r²SCAN predicts that CsAcZnO3 (space group P21/m, No. 11) has an energy of formation of -2.32 eV/atom.